Task: estimate the r2SCAN on HSE06 geometries result for the fluorine-chlorine pair (Fᵢ–Cl_C) in 4H-SiC (4H polytype, charge -1, spin 1/2, on the hexagonal site of C, about C1 symmetry).
Answer: total net spin on carbon atoms 0.29 electrons, total net spin on chlorine atoms 0.02 electrons, total net spin on fluorine atoms 0.00 electrons and total net spin on silicon atoms 0.68 electrons

Q: What does PBEsol on HSE06 geometries give for the carbon-carbon pair (C_O–C_O) in baddeleyite (ZrO₂) (charge +1, spin 1/2, on the O site with 3 Zr at a mean 2.09 Å and the O site with 3 Zr at a mean 2.09 Å, about C1 symmetry)?
A: The total net spin on carbon atoms is 0.43 electrons, the total net spin on oxygen atoms is 0.20 electrons and the total net spin on zirconium atoms is 0.37 electrons.